Crystal	Symmetry	Case	observed	Method	Remark	Result
Cr2Ti2CN3 (11-20) surface	R-3m	thickness t = 5.9 Å	-	HSE06	doubtful: it includes the strain energy of another functional's geometry	specific surface energy 2.83 J/m²
Al3PdRh2Zr3	P-62m	-	-	PBEsol	-	compression modulus 156 GPa
Mg2FeO4	Fddd	neutral Fe-on-Mg antisite, 28-atom cell	-	HSE06	-	DOS near EF (about ±0.4 eV) 0.087 states/eV per atom; degree of spin polarisation around EF 99.90 %; cell spin magnetic moment 22 μB; largest atomic spin magnetic moment 3.916 μB
Hg2SiS4 (100) surface	I-42m	thickness t = 8.7 Å	-	HSE06	-	specific surface energy 0.14 J/m²
ZnCdRb2F6	Fm-3m	substitutional mercury impurity at the cadmium site, substitution level 1/4	-	r2SCAN-L	-	computed width of the largest electronic gap close to EF 2.835 eV; computed energy gap between occupied and unoccupied states 2.835 eV
Zn9Ru2La3	C2/m	substitutional strontium impurity at the lanthanum site (17-fold site), substitution level 1/6	-	r2SCAN+D3(BJ)	-	DOS near EF (about ±0.4 eV) 0.595 states/eV per atom
RuTa4 (110) surface	I4/m	thickness t = 5.1 Å	-	r²SCAN	-	specific surface energy 3.40 J/m²
Bi2Si3O8Br	P1	well-separated dopants	-	r²SCAN	-	computed width of the largest electronic gap close to EF 2.206 eV; computed energy gap between occupied and unoccupied states 2.206 eV
Cd4S3Se	P-4m2	neutral cadmium vacancy (next to 2 S and 2 Se), 32 atoms per supercell, pure elements as reference	-	PET-OMat-S (machine-learned potential)	-	E_form 3.45 eV
Fe4Co	Fmmm	(010) surface, 4.0 Å film	-	SevenNet-l3i5 (machine-learned potential)	-	specific surface energy 1.39 J/m²
PtTa2 (110) surface	I4/mmm	thickness t = 9.9 Å	-	r²SCAN	-	specific surface energy 2.90 J/m²
TlKI2 (11-20) surface	R-3m	thickness t = 7.4 Å	-	HSE06	-	VBM depth below vacuum 5.53 eV
V8Ti2GeSi5	P1	neutral hydrogen interstitial, 32 atoms per supercell, pure elements as reference	-	HSE06	doubtful: it includes the strain energy of another functional's geometry	E_form -0.37 eV
Cu2La2P3	P-1	neutral lanthanum vacancy (10-fold site), simulation box of 28 atoms	-	r²SCAN	-	DOS near EF (about ±0.4 eV) 0.436 states/eV per atom
CdCu2GeS3Se	Cm	-	-	r²SCAN	-	reciprocal of the direction-averaged inverse hole effective mass 0.304 mₑ
LaB4C4	P-6m2	-	-	PBEsol	-	formation energy per atom -0.07 eV per atom
MoTiC	R3m	-	-	LDA	doubtful: it includes the strain energy of another functional's geometry	formation energy per atom -0.45 eV per atom
Al3Sc2Y3O12	Ia-3d	-	band gap 6.0 eV (garnet, 298 K)	HSE06	-	computed width of the largest electronic gap close to EF 6.133 eV; computed energy gap between occupied and unoccupied states 6.133 eV
ZnSb2Te	R3m	substitutional selenium impurity at the tellurium site, substitution level 1/7	-	HSE06+D3(BJ)	-	substitutional energy -0.47 eV
Zr6CI12	R-3	substitutional bromine impurity at the iodine site (3-fold site), substitution level 1/24	-	r²SCAN	-	computed width of the largest electronic gap close to EF 1.115 eV; computed energy gap between occupied and unoccupied states 0.346 eV
Ba2CaReO6	I4/m	V substituting for Re, 1 in 4	-	rMS-RPBEl	-	DOS near EF (about ±0.4 eV) 0.356 states/eV per atom
Al2HfSc4 (0001) surface	R-3m	thickness t = 14.5 Å	-	MS1	doubtful: it includes the strain energy of another functional's geometry	specific surface energy 1.21 J/m²
Sn7Ge3Si4	P1	-	-	r²SCAN	-	DOS near EF (about ±0.4 eV) 0.140 states/eV per atom
Tl3La5	C2/c	neutral thallium self-interstitial, Tl-rich limit, 32-atom supercell	-	TM	doubtful: it includes the strain energy of another functional's geometry	E_form 1.06 eV
Ga2Ni2Sr	I4/mmm	-	-	SevenNet-0 (machine-learned potential)	-	second-order elastic constant C44 8.14 GPa; polycrystalline Poisson's ratio ν (Hill average) 0.397; isotropic aggregate VP 3.364 km/s; transverse elastic wave velocity in the polycrystal 1.392 km/s; θD from the mean sound velocity 176.3 K
Mg7Ga4	P-6m2	Pb substituting for Ga (11-fold site), 1 in 12	-	r²SCAN	-	cell parameter a 8.947 Å; cell length c 3.240 Å; doped-site bond distance d_avg, averaged over the 11 nearest neighbours 3.045 Å; volume change per atom 2.027 %
AlRuZr	Cmcm	neutral ruthenium vacancy, simulation box of 36 atoms	-	r2SCAN+D3(BJ)-ATM	-	DOS near EF (about ±0.4 eV) 0.577 states/eV per atom
Sn2Cu4Sr	I4/mcm	-	-	HSE06	-	computed band gap 0.00 eV
Ni3In	P63/mmc	(0001) surface, 8.3 Å film	-	HSE12s	doubtful	net magnetic moment μ 0.70 μB per atom
In3N2P	Cmc21	substitutional lead impurity at the indium site (site 3 of 3), substitution level 1/12	-	optB88-vdW	-	DOS near EF (about ±0.4 eV) 0.114 states/eV per atom
MgYCuP2	P3m1	(11-20) surface, 16.0 Å film	-	HSE06	-	specific surface energy 1.10 J/m²
Cu5Ag3	Cmmm	-	-	GAM	-	DOS near EF (about ±0.4 eV) 0.283 states/eV per atom